Simulation summary

When an O atom (bonded to 2 In, 1 Ga and 1 Zn at 2.04 to 2.33 Å) in In-Ga-Zn oxide (amorphous, 1:4:1 metal atomic ratio) (pristine structure from quench run 7) is calculated with r2SCAN with semicore states (remark: such values missed their lab check; a learned potential made the glass), the ¹⁷O quadrupolar coupling constant C_Q is 3.19 MHz.

When an O atom (bonded to 2 In and 1 Ga; 3.77 Å from the defect) at an O vacancy with one H 2.6 Å away (charge -1; as H on metal; the missing O was bonded to 2 In and 2 Zn; the metals nearest to the vacant site are In at 1.6 Å, In at 1.9 Å, Zn at 2.6 Å, Zn at 2.7 Å and Zn at 2.9 Å) in In-Ga-Zn oxide (amorphous, 5:1:6 metal atomic ratio) is calculated with HSE06 on r2SCAN geometries (remark: such values missed their lab check; a learned potential made the glass; it may ionize in a larger cell; metals trap two of the electrons, and in HSE06 such forms are almost never as stable as charge +1), the ¹⁷O quadrupolar coupling constant C_Q is -5.76 MHz.

We ran r2SCAN meta-GGA on an O atom (bonded to 4 In; 3.77 Å from the defect) at interstitial H (charge -1; as a hydroxyl; nearest metals Zn at 2.4 Å, In at 2.6 Å, In at 2.7 Å, In at 3.0 Å and In at 3.3 Å) in amorphous In-Ga-Zn oxide (In:Ga:Zn = 4:1:1) (remark: such values missed their lab check; a learned potential made the glass; metals trap two of the electrons, and in HSE06 such forms are almost never as stable as charge +1; includes a lasting rearrangement of the glass) and found that its ¹⁷O quadrupolar coupling constant C_Q is -0.93 MHz and its quadrupolar asymmetry is 0.66.

We ran LAK on r2SCAN geometries on an O atom (bonded to 2 In, 1 Ga and 1 Zn; 2.74 Å from the defect) at interstitial H (charge -1; as H on metal; nearest metals Ga at 1.8 Å, In at 1.9 Å, Ga at 2.6 Å, In at 2.8 Å and Zn at 3.5 Å) in a-InGaZnO4 model prepared by cooling at 3 K/ps (remark: such values missed their lab check; a learned potential made the glass; usually not the lowest form at this charge; includes a lasting rearrangement of the glass) and found that its ¹⁷O quadrupolar coupling constant C_Q is -2.44 MHz.

When an O atom (bonded to 2 Ga and 1 Zn at 1.84 to 1.89 Å) in amorphous Ga-Zn-O with Ga:Zn = 2:1 (pristine structure from quench run 8) is calculated with LAK on r2SCAN geometries (remark: such values missed their lab check; a learned potential made the glass), the ¹⁷O quadrupolar coupling constant C_Q is 4.33 MHz.

When an O atom (bonded to 1 Ga and 3 Zn; 3.87 Å from the defect) at an O vacancy holding one H (charge +1; as H on metal; the missing O was bonded to 4 Zn; nearest metals Zn at 1.9 Å, Zn at 2.0 Å, Zn at 2.0 Å, Zn at 2.4 Å and Zn at 3.1 Å) in amorphous Ga-Zn oxide (Ga:Zn = 1:5) is calculated with r2SCAN meta-GGA (remark: such values missed their lab check; a learned potential made the glass), the ¹⁷O quadrupolar coupling constant C_Q is -2.80 MHz and the quadrupolar asymmetry is 0.45.

We ran HSE06 on r2SCAN geometries on an O atom (bonded to 2 In and 1 Ga; 3.49 Å from the defect) at an O vacancy (charge +2; the missing O was bonded to 2 In and 1 Zn; nearest metals In at 2.3 Å, Zn at 2.6 Å, Zn at 2.8 Å, In at 2.9 Å and Zn at 3.2 Å) in In-Ga-Zn oxide (amorphous, 2:1:2 metal atomic ratio) (remark: such values missed their lab check; a learned potential made the glass) and found that its ¹⁷O quadrupolar coupling constant C_Q is 5.77 MHz.

When an O atom (bonded to 1 In and 2 Ga; 3.91 Å from the defect) at interstitial H (charge +1; as a hydroxyl; nearest metals Ga at 2.5 Å, Ga at 2.6 Å, In at 2.7 Å, Ga at 3.2 Å and Ga at 3.4 Å) in amorphous In-Ga-O with In:Ga = 1:5 is calculated with LAK on r2SCAN geometries (remark: such values missed their lab check; a learned potential made the glass; includes a lasting rearrangement of the glass), the ¹⁷O quadrupolar coupling constant C_Q is 4.17 MHz.

When an O atom (bonded to 3 In and 1 Zn; 2.66 Å from the defect) at an O vacancy (charge 0; the missing O was bonded to 4 In; nearest metals In at 1.7 Å, In at 2.4 Å, In at 2.5 Å, In at 2.8 Å and Zn at 3.7 Å) in amorphous In-Zn oxide (In:Zn = 2:1) is calculated with HSE06 on r2SCAN geometries (remark: such values missed their lab check; a learned potential made the glass; includes a lasting rearrangement of the glass), the ¹⁷O quadrupolar coupling constant C_Q is -2.43 MHz.

We ran r2SCAN meta-GGA on an O atom (bonded to 2 In and 2 Zn; 3.67 Å from the defect) at interstitial H (charge +1; as a hydroxyl; nearest metals Zn at 2.4 Å, Zn at 2.5 Å, In at 2.6 Å, In at 2.7 Å and In at 2.7 Å) in amorphous In-Zn-O with In:Zn = 1:3 (remark: such values missed their lab check; a learned potential made the glass) and found that its ¹⁷O quadrupolar coupling constant C_Q is -2.90 MHz and its quadrupolar asymmetry is 0.79.

When an O atom (bonded to 2 In and 1 Ga; to 3 In and 1 Ga without the defect; 2.51 Å from the defect) at an O vacancy holding one H (charge -1; as H on metal; the missing O was bonded to 1 In, 1 Ga and 1 Zn; nearest metals In at 1.9 Å, Ga at 2.0 Å, Zn at 2.4 Å, In at 2.5 Å and Ga at 3.0 Å) in In-Ga-Zn oxide (amorphous, 3:2:1 metal atomic ratio) is calculated with r2SCAN meta-GGA (remark: such values missed their lab check; a learned potential made the glass; it may ionize in a larger cell; metals trap two of the electrons, and in HSE06 such forms are almost never as stable as charge +1; includes a lasting rearrangement of the glass), the ¹⁷O quadrupolar coupling constant C_Q is 2.73 MHz and the quadrupolar asymmetry is 0.32.

We ran r2SCAN with semicore states on an O atom (bonded to 4 In at 2.10 to 2.27 Å) in amorphous In-Ga-O with In:Ga = 2:1 (pristine structure from quench run 8) (remark: such values missed their lab check; a learned potential made the glass) and found that its ¹⁷O quadrupolar coupling constant C_Q is -1.72 MHz.

When an O atom (bonded to 3 In; 2.04 Å from the defect) at an O vacancy (charge +2; the missing O was bonded to 3 In; nearest metals In at 2.2 Å, In at 2.3 Å, In at 2.4 Å, In at 3.1 Å and In at 3.2 Å) in amorphous In2O3 is calculated with LAK on r2SCAN geometries (remark: such values missed their lab check; a learned potential made the glass; the sign means little, as η is near 1), the ¹⁷O quadrupolar coupling constant C_Q is 3.73 MHz.

When an O atom (bonded to 1 In and 2 Ga at 1.88 to 2.15 Å) in In-Ga-Zn oxide (amorphous, 1:2:1 metal atomic ratio) (pristine structure from quench run 7) is calculated with LAK on r2SCAN geometries (remark: such values missed their lab check; a learned potential made the glass; the sign means little, as η is near 1), the ¹⁷O quadrupolar coupling constant C_Q is -3.52 MHz.

When an O atom (bonded to 3 Ga and 1 Zn; 3.92 Å from the defect) at interstitial H (charge -1; as H on metal; nearest metals Ga at 1.6 Å, Zn at 1.9 Å, Ga at 3.0 Å, Ga at 3.2 Å and Ga at 3.2 Å) in amorphous Ga-Zn-O with Ga:Zn = 5:1 is calculated with LAK on r2SCAN geometries (remark: such values missed their lab check; a learned potential made the glass; usually not the lowest form at this charge; the sign means little, as η is near 1), the ¹⁷O quadrupolar coupling constant C_Q is 1.65 MHz.

We ran r2SCAN meta-GGA on an O atom (bonded to 3 In and 1 Ga; 3.55 Å from the defect) at interstitial H (charge +1; as a hydroxyl; nearest metals In at 2.5 Å, Zn at 2.6 Å, In at 2.6 Å, Zn at 2.7 Å and Zn at 2.8 Å) in amorphous In-Ga-Zn oxide (In:Ga:Zn = 2:1:3) (remark: such values missed their lab check; a learned potential made the glass) and found that its ¹⁷O quadrupolar coupling constant C_Q is 2.66 MHz and its quadrupolar asymmetry is 0.75.

When an O atom (bonded to 4 In; 3.14 Å from the defect) at an O vacancy (charge 0; the missing O was bonded to 1 In and 2 Ga; nearest metals In at 1.5 Å, Ga at 1.6 Å, Ga at 2.4 Å, Zn at 2.7 Å and In at 3.4 Å) in amorphous In-Ga-Zn oxide (In:Ga:Zn = 3:1:1) is calculated with r2SCAN meta-GGA (remark: such values missed their lab check; a learned potential made the glass), the ¹⁷O quadrupolar coupling constant C_Q is 1.41 MHz and the quadrupolar asymmetry is 0.80.

When an O atom (bonded to 3 Ga; 2.52 Å from the defect) at an O vacancy with one H 3.0 Å away (charge -1; as H on metal; the missing O was bonded to 3 Ga; the metals nearest to the vacant site are Ga at 1.0 Å, Ga at 1.8 Å, Ga at 2.5 Å, Ga at 3.0 Å and Ga at 3.2 Å) in amorphous Ga2O3 is calculated with HSE06 on r2SCAN geometries (remark: such values missed their lab check; a learned potential made the glass; metals trap two of the electrons; includes a lasting rearrangement of the glass), the ¹⁷O quadrupolar coupling constant C_Q is 3.38 MHz.

When an O atom (neighbours Ga at 1.84 Å (which has 4 O), In at 2.15 Å (5 O), In at 2.16 Å (6 O); 3.11 Å from the defect) at an O vacancy with one H 2.1 Å away (charge -1; as H on metal; the missing O was bonded to 2 In and 1 Ga; the metals nearest to the vacant site are Ga at 1.5 Å, In at 1.7 Å, In at 2.3 Å, Ga at 3.8 Å and In at 3.9 Å) in In-Ga-Zn oxide (amorphous, 2:1:1 metal atomic ratio) is calculated with LAK on r2SCAN geometries (remark: such values missed their lab check; a learned potential made the glass; metals trap two of the electrons, and in HSE06 such forms are almost never as stable as charge +1), the ¹⁷O quadrupolar coupling constant C_Q is -3.84 MHz and the quadrupolar asymmetry is 0.73.

When an O atom (bonded to 2 Ga; to 2 Ga and 1 Zn without the defect; 3.49 Å from the defect) at interstitial H (charge -1; as H on metal; nearest metals Ga at 1.7 Å, Zn at 1.7 Å, Ga at 2.5 Å, In at 3.5 Å and In at 3.6 Å) in In-Ga-Zn oxide (amorphous, 2:3:1 metal atomic ratio) is calculated with HSE06 on r2SCAN geometries (remark: such values missed their lab check; a learned potential made the glass; usually not the lowest form at this charge; includes a lasting rearrangement of the glass), the ¹⁷O quadrupolar coupling constant C_Q is -6.47 MHz.

We ran r2SCAN with semicore states on an O atom (bonded to 2 Ga and 1 Zn at 1.85 to 1.90 Å) in amorphous Ga-Zn-O with Ga:Zn = 1:2 (pristine structure from quench run 4) (remark: such values missed their lab check; a learned potential made the glass) and found that its ¹⁷O quadrupolar coupling constant C_Q is 5.76 MHz.

When an O atom (bonded to 1 In, 1 Ga and 2 Zn; 2.52 Å from the defect) at an O vacancy (charge +2; the missing O was bonded to 2 In and 1 Zn; nearest metals Zn at 2.2 Å, In at 2.6 Å, In at 2.6 Å, Zn at 2.9 Å and In at 3.1 Å) in amorphous In-Ga-Zn oxide (In:Ga:Zn = 3:1:2) is calculated with HSE06 on r2SCAN geometries (remark: such values missed their lab check; a learned potential made the glass), the ¹⁷O quadrupolar coupling constant C_Q is 3.95 MHz.

We ran r2SCAN meta-GGA on an O atom (bonded to 2 In and 2 Zn; 2.70 Å from the defect) at an O vacancy holding one H (charge -1; as H on metal; the missing O was bonded to 2 In and 2 Zn; nearest metals Zn at 1.9 Å, In at 1.9 Å, Zn at 2.4 Å, In at 2.6 Å and Zn at 3.0 Å) in amorphous In-Zn-O with In:Zn = 1:2 (remark: such values missed their lab check; a learned potential made the glass; it may ionize in a larger cell; metals trap two of the electrons, and in HSE06 such forms are almost never as stable as charge +1) and found that its ¹⁷O quadrupolar coupling constant C_Q is -0.94 MHz and its quadrupolar asymmetry is 0.83.

When an O atom (bonded to 4 In; 3.28 Å from the defect) at interstitial H (charge +1; as a hydroxyl; nearest metals Ga at 2.5 Å, In at 2.6 Å, In at 2.6 Å, In at 2.9 Å and In at 3.1 Å) in In-Ga-Zn oxide (amorphous, 5:1:3 metal atomic ratio) is calculated with LAK on r2SCAN geometries (remark: such values missed their lab check; a learned potential made the glass), the ¹⁷O quadrupolar coupling constant C_Q is 2.08 MHz.